Computed values

Formula; System; Theory; Remark; Binding energy Eb of the silicon 2p3/2 level with respect to the vacuum level of the surface without adsorbates (calibrated to one measured line) [eV]
bare hexagonal La2O3(0001); "Si atom (in C3H9Si; bonded to 3 C, and to O of the surface) of the adsorbed product of the step SiMe3(NMe2) → SiMe3* + NMe2*, coverage 0.83 per nm²"; r²SCAN ΔSCF on r²SCAN+rVV10 geometries; "its lab check passed, but had no case like this; the product may have lower forms; a little less sure, as it converged slowly"; 105.43